{"compound": "slab model of the monoclinic ZrO2 (001) surface (P21/c, free-standing, 6 cation layers)", "system": "2×1, no adsorbates, 2 Nd_Zr + 1 V_O / 54 Å², dopants in the outermost cation layer", "method": "r2SCAN on r2SCAN+rVV10 geometries", "remark": "not checked against measurements; includes a lasting rearrangement of the host", "Nd dopant solution energy vs. hexagonal Nd2O3 taken in and monoclinic ZrO2 expelled [eV per Nd]": -0.339, "vacuum-level step change ΔΔE_vac (doped minus undoped, dopant side minus opposite side) [eV]": -1.91}